Relaxed structures from a DFT study of these cases:
- an O vacancy with added Cl near the interface of SiO2 on Si(001) (model 2)
- an O vacancy near the interface of SiO2 on Si(001) (model 2)

They can include metastable forms and reference structures, such as a clean host or a free molecule. Learned potentials proposed many of the starting structures, and made any amorphous part.

A periodic cell (ClH6O83Si167, net moment 1 μB), relaxed in r2SCAN:
257
Lattice="12.1738 0 0 0 12.1738 0 0.0833 -0.0539 29.9199" pbc="T T T"
H 12.117 8.181 0.06
Si 9.066 6.951 0.214
Si 7.02 10.747 0.539
Si 4.106 5.248 0.672
O 7.847 7.932 0.668
Si 0.933 0.404 0.809
O 8.602 5.574 0.927
H 3.524 1.234 1.115
Si 10.059 3.008 1.092
O 3.857 6.799 1.063
Si 11.16 7.756 1.098
O 2.041 11.419 1.146
Si 4.909 1.761 1.221
Si 0.022 4.098 1.222
Si 10.905 11.641 1.253
Si 7.309 8.843 1.943
O 2.98 9.099 1.891
Si 6.141 0.053 2.214
Si 8.73 4.59 2.233
Si 1.13 2.332 2.294
Si 4.732 3.758 2.375
Si 3.535 7.649 2.42
Si 9.917 1.147 2.48
Si 12.05 6.067 2.469
Si 10.988 9.657 2.469
Si 2.507 10.564 2.46
Si 6.735 4.274 3.538
Si 5.582 8.001 3.512
Si 7.925 0.661 3.637
Si 9.025 9.19 3.624
Si 4.347 11.497 3.62
Si 2.951 3.003 3.682
Si 1.79 6.675 3.71
Si 10.267 5.458 3.824
Si 0.63 10.223 3.834
Si 11.643 1.81 3.873
Si 6.125 6.127 4.902
Si 3.671 1.163 4.981
Si 7.303 2.477 4.994
Si 9.632 7.35 5.048
Si 4.932 9.714 5.022
Si 8.484 10.995 5.023
Si 2.386 4.837 5.056
Si 0.041 12.107 5.135
Si 10.966 3.653 5.159
Si 1.214 8.429 5.174
Si 4.285 5.479 6.314
Si 1.887 0.563 6.424
Si 5.481 1.829 6.355
Si 9.107 3.032 6.43
Si 7.851 6.705 6.412
Si 11.493 7.887 6.439
Si 3.096 9.092 6.41
Si 6.697 10.36 6.412
Si 10.326 11.542 6.41
Si 0.61 4.27 6.489
Si 6.088 0.013 7.748
Si 4.877 3.659 7.723
Si 9.73 1.194 7.773
Si 1.242 2.399 7.776
Si 8.497 4.872 7.771
Si 12.134 6.087 7.823
Si 3.673 7.269 7.754
Si 7.273 8.532 7.778
Si 10.927 9.729 7.787
Si 2.474 10.918 7.78
Si 7.912 0.584 9.125
Si 11.577 1.782 9.128
Si 3.06 3.04 9.119
Si 6.685 4.247 9.133
Si 1.824 6.713 9.128
Si 5.459 7.913 9.142
Si 9.101 9.123 9.137
Si 0.609 10.334 9.12
Si 4.282 11.569 9.127
Si 10.313 5.461 9.164
Si 3.659 1.205 10.494
Si 7.284 2.391 10.482
Si 10.938 3.601 10.479
Si 2.43 4.872 10.466
Si 6.097 6.094 10.485
Si 9.716 7.316 10.5
Si 1.211 8.536 10.51
Si 4.864 9.755 10.498
Si 8.522 10.949 10.507
Si 12.186 12.137 10.518
Si 9.114 2.964 11.835
Si 0.59 4.258 11.81
Si 4.267 5.476 11.818
Si 1.851 0.576 11.878
Si 5.473 1.783 11.873
Si 7.905 6.724 11.867
Si 11.531 7.942 11.863
Si 3.029 9.19 11.864
Si 6.691 10.359 11.855
Si 10.362 11.508 11.888
Si 8.493 4.822 13.12
Si 3.674 7.334 13.129
Si 9.716 1.143 13.234
Si 1.236 2.444 13.156
Si 4.884 3.646 13.18
Si 12.084 6.074 13.151
Si 7.341 8.591 13.236
Si 10.962 9.713 13.34
Si 2.433 10.958 13.343
Si 6.038 12.122 13.271
Si 1.786 6.743 14.365
Si 11.597 1.816 14.495
Si 3.065 3.03 14.522
Si 6.712 4.252 14.528
Si 10.241 5.47 14.512
Si 5.491 7.944 14.506
Si 7.876 0.509 14.611
Si 9.137 9.125 14.731
Si 0.604 10.359 14.752
Si 4.273 11.495 14.753
Si 2.524 5 15.692
Si 10.917 3.631 15.817
Si 6.242 6.161 15.813
Si 7.394 2.437 15.854
Si 9.26 7.068 15.934
Si 12.145 0.135 16.042
Si 3.671 1.269 15.979
Si 1.276 8.389 15.952
Si 4.896 9.572 16.118
Si 8.497 10.967 16.161
O 7.717 6.622 16.485
Si 11.33 7.723 16.798
Si 0.672 4.3 16.935
Si 4.177 6.017 17.055
Si 5.573 1.982 17.209
Si 9.328 2.583 17.218
Si 10.097 0.243 17.282
Si 3.271 8.244 17.291
Si 1.828 0.793 17.374
Si 6.767 9.96 17.55
O 5.324 3.329 18.092
O 11.153 8.7 18.089
Cl 12.165 5.926 18.243
H 2.202 11.784 18.19
O 6.044 0.848 18.264
Si 1.512 2.855 18.543
O 9.111 3.364 18.67
Si 4.265 4.381 18.719
O 3.028 8.561 18.891
Si 6.048 11.609 19.037
O 2.904 3.547 19.058
O 8.894 7.829 19.276
Si 7.323 8.347 19.292
Si 10.216 8.758 19.405
O 6.326 7.055 19.46
O 9.689 10.264 19.51
Si 10.424 11.709 19.488
O 4.548 11.376 19.627
O 0.468 2.89 19.785
O 12.014 11.671 19.879
O 4.866 4.936 20.115
Si 8.892 3.247 20.275
O 7.085 11.734 20.285
Si 2.997 8.338 20.495
H 7.141 9.13 20.538
O 7.837 2.059 20.566
Si 5.429 6.359 20.637
O 9.652 0.274 20.707
O 11.148 8.499 20.672
O 2.313 0.037 20.769
O 10.318 2.956 20.979
O 8.255 4.552 20.999
O 4.169 7.322 20.972
O 1.543 7.811 20.958
Si 3.648 11.29 20.963
Si 8.091 0.545 21.07
Si 11.895 2.745 21.21
O 3.228 9.757 21.218
Si 0.742 12.097 21.171
Si 0.074 7.83 21.63
O 0.148 1.295 21.778
O 11.743 6.308 21.774
O 6.323 6.014 21.948
O 4.538 11.761 22.217
O 0.179 3.818 22.311
Si 7.349 4.81 22.332
O 0.671 10.966 22.292
H 7.893 0.392 22.514
O 6.59 3.438 22.776
Si 12.035 5.256 22.951
O 12.217 8.607 23.062
Si 12.212 10.164 23.523
O 8.254 5.242 23.611
O 1.162 5.788 23.726
Si 4.585 0.019 23.768
O 4.958 1.586 23.772
O 10.711 10.728 23.774
O 10.828 5.278 24.007
Si 6.115 2.646 24.111
O 3.126 11.898 24.409
Si 9.439 4.784 24.622
O 5.702 11.395 24.606
O 9.549 3.168 24.722
O 7.332 1.843 24.835
O 0.974 10.398 24.833
O 8.203 10.644 24.756
O 6.324 8.88 24.949
O 3.244 5.212 25.026
O 5.613 6.354 24.964
Si 9.727 11.086 25.012
O 5.498 3.741 25.116
O 9.674 0.529 25.219
Si 1.66 5.4 25.198
Si 6.723 10.396 25.336
Si 8.84 1.906 25.438
Si 4.751 5.101 25.515
Si 2.374 10.938 25.465
O 0.984 3.972 25.612
Si 6.06 7.604 25.885
O 3.326 9.691 25.866
O 9.229 5.448 26.088
O 1.284 6.618 26.201
O 10.305 10.166 26.209
O 2.912 2.428 26.581
O 7.401 7.247 26.712
O 0.449 1.552 26.816
Si 1.38 2.904 26.775
O 4.877 7.913 26.943
O 2.112 11.717 26.852
O 8.781 2.225 27.019
O 6.668 10.551 26.968
O 4.732 5.172 27.132
H 3.631 2.669 27.176
Si 8.292 6.024 27.277
Si 3.739 8.998 27.281
O 12.02 8.503 27.496
Si 1.096 7.433 27.592
Si 11.116 9.868 27.565
Si 0.891 0.219 27.66
O 7.31 4.82 27.763
O 11.979 11.213 27.849
O 2.432 8.299 27.925
O 5.433 2.927 28.085
O 1.139 3.693 28.148
Si 5.777 4.518 28.163
O 5.507 0.303 28.261
O 4.413 10.069 28.306
Si 5.832 10.876 28.348
O 9.273 0.147 28.494
Si 8.878 1.718 28.535
O 9.159 6.595 28.526
O 0.926 6.282 28.737
O 9.989 9.778 28.751
Si 5.864 1.681 29.044
O 1.28 0.722 29.155
O 7.459 1.829 29.296
Si 1.313 4.788 29.303
O 9.883 2.642 29.4
O 5.498 5.131 29.623
Si 9.384 11.087 29.581
O 2.886 4.718 29.75

A periodic cell (ClH6O83Si167, charge +1), relaxed in r2SCAN:
257
Lattice="12.1738 0 0 0 12.1738 0 0.0833 -0.0539 29.9199" pbc="T T T"
H 12.111 8.194 0.064
Si 9.061 6.962 0.216
Si 7.012 10.76 0.524
Si 4.077 5.249 0.675
O 7.841 7.947 0.658
Si 0.92 0.416 0.814
O 8.591 5.59 0.939
H 3.507 1.234 1.121
Si 10.051 3.021 1.108
O 3.809 6.796 1.063
Si 11.153 7.765 1.098
O 2.024 11.426 1.146
Si 4.89 1.766 1.225
Si 0.014 4.107 1.228
Si 10.892 11.651 1.247
Si 7.297 8.853 1.93
O 2.959 9.1 1.895
Si 6.13 0.055 2.205
Si 8.716 4.599 2.236
Si 1.117 2.336 2.3
Si 4.713 3.761 2.378
Si 3.511 7.65 2.42
Si 9.904 1.15 2.483
Si 12.037 6.074 2.473
Si 10.973 9.665 2.463
Si 2.491 10.567 2.456
Si 6.72 4.27 3.534
Si 5.569 7.995 3.498
Si 7.911 0.654 3.632
Si 9.012 9.188 3.617
Si 4.338 11.493 3.611
Si 2.938 2.998 3.685
Si 1.776 6.673 3.716
Si 10.256 5.457 3.826
Si 0.614 10.222 3.83
Si 11.631 1.807 3.875
Si 6.11 6.121 4.894
Si 3.659 1.154 4.975
Si 7.288 2.469 4.985
Si 9.618 7.348 5.044
Si 4.918 9.705 5.01
Si 8.469 10.986 5.018
Si 2.372 4.828 5.054
Si 0.028 12.102 5.132
Si 10.952 3.648 5.157
Si 1.199 8.427 5.171
Si 5.471 1.815 6.347
Si 4.276 5.463 6.307
Si 1.878 0.548 6.418
Si 9.091 3.018 6.42
Si 7.838 6.692 6.403
Si 11.48 7.877 6.433
Si 3.085 9.082 6.401
Si 6.682 10.342 6.404
Si 10.314 11.529 6.404
Si 0.599 4.255 6.485
Si 6.075 -0.005 7.735
Si 4.865 3.639 7.716
Si 3.661 7.253 7.739
Si 9.716 1.181 7.763
Si 1.233 2.381 7.769
Si 8.478 4.852 7.757
Si 12.122 6.072 7.814
Si 7.259 8.513 7.771
Si 10.919 9.716 7.779
Si 2.466 10.904 7.774
Si 7.898 0.564 9.11
Si 11.569 1.756 9.115
Si 3.05 3.014 9.113
Si 6.672 4.226 9.127
Si 10.298 5.43 9.142
Si 1.816 6.691 9.114
Si 5.443 7.886 9.132
Si 9.093 9.104 9.122
Si 0.605 10.311 9.112
Si 4.277 11.551 9.12
Si 3.647 1.18 10.493
Si 7.265 2.362 10.473
Si 10.932 3.572 10.462
Si 2.424 4.848 10.453
Si 6.074 6.066 10.482
Si 9.698 7.281 10.466
Si 1.208 8.507 10.497
Si 4.86 9.731 10.481
Si 8.514 10.931 10.491
Si 12.179 12.111 10.509
Si 9.107 2.929 11.809
Si 0.59 4.223 11.789
Si 4.24 5.45 11.828
Si 7.891 6.706 11.841
Si 11.52 7.879 11.819
Si 3.035 9.154 11.849
Si 6.688 10.333 11.833
Si 1.843 0.531 11.877
Si 5.454 1.768 11.877
Si 10.356 11.477 11.876
Si 1.244 2.409 13.146
Si 8.48 4.795 13.066
Si 12.112 6.038 13.131
Si 3.675 7.315 13.14
Si 9.701 1.107 13.228
Si 4.87 3.627 13.207
Si 7.341 8.569 13.219
Si 6.02 12.09 13.242
Si 10.94 9.641 13.278
Si 2.416 10.899 13.337
Si 10.251 5.371 14.441
Si 1.789 6.728 14.376
Si 11.601 1.819 14.48
Si 6.727 4.257 14.513
Si 5.508 7.933 14.506
Si 7.847 0.471 14.588
Si 3.02 3.042 14.562
Si 9.128 9.108 14.709
Si 0.575 10.194 14.692
Si 4.266 11.439 14.729
Si 2.482 5.004 15.741
Si 7.399 2.425 15.8
Si 6.352 6.183 15.809
Si 10.969 3.614 15.851
Si 9.407 7.044 15.862
Si 12.009 12.1 15.893
Si 3.746 1.22 15.979
Si 1.124 8.272 16.033
Si 4.84 9.528 16.121
Si 8.451 10.929 16.141
O 7.871 6.608 16.437
Si 1.641 0.922 16.865
Si 0.454 4.818 16.985
Si 4.227 6.036 17.025
Si 11.525 6.993 17.118
Si 10.044 0.231 17.212
Si 5.647 1.988 17.239
Si 9.321 2.559 17.18
Si 3.192 8.218 17.348
Si 6.721 9.921 17.544
H 1.197 1.867 17.909
O 5.405 3.32 18.128
O 6.209 0.845 18.232
O 9.058 3.266 18.651
Si 4.313 4.395 18.658
O 11.345 7.443 18.689
O 2.929 3.51 18.771
O 10.477 9.947 18.752
O 2.988 8.576 18.944
Si 1.397 4.05 18.956
Si 6.039 11.604 18.998
Si 10.631 11.49 19.258
O 8.871 7.974 19.426
Si 7.284 8.384 19.365
O 6.31 7.065 19.469
Si 10.405 8.498 19.471
O 4.511 11.54 19.536
O 12.145 11.786 19.785
O 0.54 3.028 19.852
Cl 1.67 5.746 20.027
O 4.816 4.953 20.088
Si 8.895 3.073 20.259
O 7.022 11.576 20.284
O 9.635 11.815 20.495
O 8.009 1.764 20.552
Si 5.395 6.364 20.642
Si 3.014 8.434 20.572
H 6.993 9.154 20.59
O 2.352 0.084 20.758
O 10.341 2.788 20.902
O 11.051 8.748 20.922
Si 3.717 11.4 20.941
Si 8.205 0.224 21.007
O 8.218 4.36 20.968
O 4.15 7.344 21.01
Si 0.787 -0.013 21.15
Si 11.906 2.796 21.239
O 1.522 8.18 21.156
O 3.445 9.842 21.208
O 0.222 1.362 21.78
Si 12.216 8.044 21.807
O 6.338 5.962 21.9
O 11.716 6.512 21.89
O 4.599 11.921 22.179
O 12.192 3.933 22.322
Si 7.343 4.742 22.297
O 0.649 11.015 22.257
H 8.123 0.074 22.459
O 6.56 3.4 22.765
Si 11.994 5.38 22.998
O 12.188 8.745 23.267
O 8.272 5.21 23.54
Si 12.194 10.335 23.574
O 1.175 5.819 23.732
Si 4.604 0.074 23.762
O 10.699 10.92 23.77
O 4.933 1.641 23.868
Si 6.12 2.675 24.149
O 10.814 5.39 24.08
O 3.146 11.927 24.378
Si 9.421 4.829 24.626
O 5.715 11.416 24.569
O 7.352 1.873 24.84
O 9.569 3.217 24.753
O 8.213 10.708 24.777
O 6.349 8.915 24.949
O 0.939 10.622 24.876
O 3.264 5.222 25.01
O 5.621 6.4 24.971
Si 9.729 11.168 25.042
O 5.562 3.807 25.141
Si 1.682 5.416 25.199
O 9.677 0.595 25.312
Si 6.731 10.436 25.333
Si 8.843 1.97 25.479
Si 4.766 5.143 25.526
Si 2.386 11.035 25.484
O 0.991 3.992 25.596
Si 6.051 7.653 25.895
O 3.273 9.738 25.867
O 9.147 5.501 26.07
O 1.314 6.626 26.216
O 10.338 10.198 26.184
O 2.916 2.501 26.59
O 0.451 1.578 26.814
Si 1.372 2.936 26.773
O 7.363 7.301 26.771
O 4.842 7.965 26.919
O 2.179 11.813 26.883
O 6.651 10.592 26.962
O 8.746 2.305 27.053
O 4.725 5.216 27.142
H 3.615 2.678 27.23
Si 8.258 6.065 27.295
Si 3.708 9.043 27.276
O 12.016 8.513 27.485
Si 11.136 9.892 27.547
Si 1.097 7.45 27.596
Si 0.91 0.256 27.666
O 7.294 4.856 27.795
O 12.025 11.221 27.834
O 2.418 8.334 27.939
O 5.422 2.956 28.097
O 1.091 3.725 28.14
Si 5.759 4.549 28.176
O 5.499 0.337 28.263
O 4.393 10.11 28.299
Si 5.814 10.908 28.342
O 9.264 0.185 28.488
O 9.162 6.609 28.53
Si 8.86 1.756 28.552
O 9.996 9.816 28.725
O 0.923 6.307 28.751
Si 5.854 1.709 29.052
O 1.265 0.761 29.169
O 7.446 1.851 29.325
Si 1.294 4.805 29.301
O 9.875 2.664 29.419
O 5.477 5.148 29.642
Si 9.38 11.112 29.56
O 2.868 4.705 29.744

A periodic cell (ClH6O83Si167, charge -1), relaxed in r2SCAN:
257
Lattice="12.1738 0 0 0 12.1738 0 0.0833 -0.0539 29.9199" pbc="T T T"
H 12.11 8.189 0.055
Si 9.057 6.952 0.201
Si 7.021 10.752 0.543
Si 4.094 5.245 0.676
O 7.842 7.94 0.653
Si 0.93 0.415 0.815
O 8.591 5.581 0.924
H 3.517 1.232 1.12
Si 10.046 3.012 1.08
O 3.844 6.798 1.056
Si 11.152 7.759 1.088
O 2.036 11.424 1.138
Si 4.902 1.76 1.222
Si 0.01 4.096 1.221
Si 10.902 11.649 1.252
Si 7.307 8.844 1.937
O 2.975 9.103 1.88
Si 6.138 0.056 2.216
Si 8.723 4.595 2.228
Si 1.123 2.337 2.299
Si 4.726 3.757 2.376
Si 3.527 7.653 2.413
Si 9.91 1.155 2.473
Si 12.043 6.072 2.46
Si 10.982 9.66 2.461
Si 2.503 10.567 2.452
Si 6.729 4.278 3.534
Si 5.577 8.003 3.502
Si 7.921 0.667 3.634
Si 9.021 9.193 3.617
Si 4.341 11.499 3.615
Si 2.945 3.006 3.684
Si 1.783 6.681 3.704
Si 10.261 5.463 3.817
Si 0.625 10.227 3.824
Si 11.633 1.816 3.872
Si 6.12 6.132 4.896
Si 3.667 1.165 4.978
Si 7.3 2.483 4.99
Si 9.628 7.355 5.042
Si 4.928 9.717 5.014
Si 8.481 10.999 5.016
Si 2.38 4.843 5.051
Si 0.037 12.11 5.127
Si 10.961 3.66 5.155
Si 1.21 8.436 5.167
Si 5.478 1.835 6.349
Si 4.28 5.484 6.307
Si 1.882 0.566 6.42
Si 9.103 3.041 6.426
Si 7.847 6.712 6.404
Si 11.489 7.895 6.433
Si 3.091 9.1 6.402
Si 6.693 10.366 6.403
Si 10.324 11.546 6.403
Si 0.606 4.275 6.485
Si 6.085 0.018 7.74
Si 4.871 3.664 7.715
Si 3.669 7.278 7.743
Si 9.73 1.2 7.762
Si 1.239 2.404 7.77
Si 8.491 4.881 7.764
Si 12.132 6.096 7.815
Si 7.273 8.541 7.769
Si 10.927 9.736 7.783
Si 2.472 10.923 7.779
Si 7.912 0.589 9.111
Si 11.575 1.786 9.121
Si 3.056 3.043 9.115
Si 6.678 4.256 9.122
Si 1.822 6.723 9.118
Si 5.456 7.925 9.126
Si 9.101 9.132 9.132
Si 0.608 10.338 9.12
Si 4.282 11.582 9.124
Si 10.309 5.47 9.155
Si 3.65 1.212 10.499
Si 7.278 2.395 10.463
Si 10.936 3.61 10.464
Si 2.43 4.882 10.451
Si 6.091 6.109 10.469
Si 9.721 7.326 10.493
Si 1.211 8.538 10.511
Si 4.865 9.763 10.487
Si 8.526 10.961 10.502
Si 12.187 12.143 10.516
Si 9.107 2.966 11.808
Si 0.592 4.269 11.789
Si 4.262 5.499 11.805
Si 7.902 6.735 11.846
Si 6.692 10.371 11.842
Si 1.842 0.578 11.891
Si 5.472 1.802 11.866
Si 11.535 7.938 11.87
Si 3.034 9.202 11.856
Si 10.365 11.517 11.89
Si 1.23 2.465 13.147
Si 8.492 4.829 13.083
Si 3.664 7.349 13.126
Si 9.718 1.163 13.223
Si 4.889 3.677 13.166
Si 12.109 6.069 13.155
Si 7.358 8.602 13.218
Si 10.991 9.73 13.338
Si 6.019 12.131 13.256
Si 2.41 10.942 13.354
Si 1.786 6.786 14.387
Si 11.586 1.859 14.491
Si 3.068 3.077 14.492
Si 6.732 4.275 14.513
Si 10.248 5.397 14.479
Si 5.501 7.972 14.477
Si 7.863 0.512 14.577
Si 9.153 9.139 14.707
Si 4.248 11.515 14.745
Si 0.616 10.304 14.803
Si 2.502 5.015 15.683
Si 7.386 2.437 15.822
Si 6.338 6.222 15.785
Si 3.648 1.316 15.942
Si 10.94 3.632 15.897
Si 9.413 7.087 15.893
Si 12.17 0.153 15.978
Si 1.045 8.274 16.059
Si 4.836 9.57 16.091
Si 8.495 10.967 16.121
O 7.837 6.696 16.395
Si 0.523 4.781 16.977
Si 4.211 6.078 16.983
Si 10.116 0.247 17.173
Si 5.55 2.007 17.173
Si 9.289 2.492 17.225
Si 1.745 1.085 17.306
Si 11.392 6.816 17.286
Si 3.164 8.244 17.258
Si 6.741 9.97 17.491
O 5.282 3.357 18.039
H 2.132 0.067 18.315
O 6.014 0.893 18.259
Si 1.4 3.216 18.46
Cl 10.014 5.348 18.479
Si 4.273 4.467 18.646
O 11.535 7.707 18.664
O 8.802 2.776 18.784
O 10.473 10.072 18.813
O 3.015 8.563 18.879
O 2.863 3.736 18.99
Si 6.027 11.62 18.963
Si 7.346 8.455 19.319
Si 10.658 11.61 19.275
O 6.401 7.115 19.44
O 8.938 8.086 19.42
Si 10.474 8.605 19.467
O 4.553 11.383 19.61
O 0.513 2.987 19.795
O 12.181 11.849 19.823
O 4.923 4.98 20.04
O 7.095 11.641 20.176
Si 8.848 2.947 20.389
Si 3.006 8.353 20.482
H 7.019 9.215 20.547
O 9.694 11.926 20.547
Si 5.477 6.396 20.58
O 2.414 0.084 20.871
O 10.356 2.806 20.93
O 4.196 7.335 20.933
O 11.108 8.773 20.945
O 8.184 4.302 20.992
O 1.543 7.876 20.987
Si 3.714 11.29 20.98
Si 8.221 0.134 21.107
O 8.019 1.734 21.07
Si 0.826 0.011 21.184
Si 11.932 2.789 21.191
O 3.266 9.764 21.215
Si 0.099 7.955 21.716
O 0.268 1.387 21.815
O 11.712 6.446 21.82
O 6.386 6.019 21.879
O 4.644 11.705 22.235
O 0.096 3.914 22.282
Si 7.312 4.746 22.287
O 0.651 11.03 22.28
H 8.082 11.818 22.477
O 6.429 3.474 22.773
Si 11.993 5.342 22.945
O 0.182 8.669 23.182
Si 12.235 10.245 23.541
O 8.236 5.157 23.565
O 1.14 5.812 23.733
Si 4.622 -0.006 23.776
O 4.939 1.568 23.803
O 10.708 10.746 23.775
O 10.797 5.343 24.02
Si 6.077 2.652 24.114
O 3.158 11.88 24.401
Si 9.422 4.78 24.602
O 9.596 3.17 24.74
O 5.729 11.403 24.66
O 7.348 1.878 24.776
O 8.217 10.601 24.801
O 0.947 10.542 24.875
O 3.227 5.197 25.023
O 5.597 6.333 24.972
O 6.304 8.87 24.959
Si 9.733 11.088 25.018
O 9.654 0.53 25.218
O 5.48 3.714 25.17
Si 1.643 5.402 25.193
Si 8.838 1.917 25.42
Si 6.733 10.374 25.367
Si 4.729 5.083 25.527
Si 2.382 10.983 25.487
O 0.955 3.978 25.607
Si 6.03 7.591 25.889
O 3.282 9.697 25.89
O 9.171 5.448 26.063
O 1.289 6.613 26.216
O 10.334 10.189 26.219
O 2.899 2.46 26.557
O 7.362 7.244 26.736
O 0.44 1.555 26.82
Si 1.362 2.913 26.765
O 4.838 7.905 26.934
O 2.162 11.773 26.88
O 8.743 2.222 27.005
O 6.675 10.516 27
O 4.705 5.173 27.145
H 3.611 2.653 27.177
Si 8.262 6.017 27.273
Si 3.716 8.997 27.293
O 12.017 8.498 27.5
Si 1.09 7.427 27.602
Si 11.136 9.876 27.572
Si 0.909 0.234 27.671
O 7.288 4.81 27.769
O 12.024 11.203 27.864
O 2.419 8.296 27.954
O 5.412 2.918 28.091
O 1.128 3.696 28.144
Si 5.754 4.51 28.166
O 5.5 0.291 28.261
O 4.407 10.057 28.319
Si 5.827 10.863 28.365
O 9.277 0.155 28.486
Si 8.863 1.722 28.521
O 9.146 6.584 28.514
O 0.911 6.278 28.748
O 10.001 9.791 28.752
Si 5.852 1.671 29.044
O 1.277 0.753 29.166
O 7.447 1.82 29.291
Si 1.301 4.783 29.305
O 9.863 2.654 29.385
O 5.485 5.123 29.628
Si 9.387 11.097 29.576
O 2.874 4.712 29.753
